Q: What does PBEsol+DMFT give for W substituting for V in Bi4V2O11 (space group P-1) (1 in 4)?
A: The largest lasting moment of a d shell in the paramagnet is 0.934 μB and the largest instantaneous moment of a d shell is 1.612 μB.

Task: estimate the PBEsol+DMFT result for a neutral titanium monovacancy (site 1 of 2) in orthorhombic niobium tungsten titanium oxide NbWTi₂O₈ (space group Cmm2, No. 35) (24-atom supercell).
Answer: largest lasting moment of a d shell in the paramagnet 0.093 μB and largest instantaneous moment of a d shell 1.197 μB